## Zr2TaGe6 (space group C222)
PET-MAD-S 1.6 (machine-learned potential) results
energy of formation: -0.4 eV/atom

## ordered Ge0.375Sn0.375Si0.25 (space group No. 8)
rSCAN results
remark: doubtful: it includes the strain energy of another functional's geometry
energy of formation: 0.1 eV/atom

## HgGaTeI, Cd substituting for Ga in a sheet, 1 in 9
HISS results
theoretical widest gap near the Fermi level: 1.381 eV
theoretical gap between filled and empty levels: 0.784 eV
net spin moment of the cell: 1 μB
largest spin moment on one atom: 0.189 μB

## LaIrPtGa2 (space group No. 67), Pt-site Au (Au_Pt), 1 in 6
DFT-PBEsol results
density of states within about 0.4 eV of the Fermi level: 0.519 states/eV per atom